First-principles data

cubic strontium hafnium oxide (Pm3̄m) by DFT (LDA) => atomic volume 13.4 Å3/atom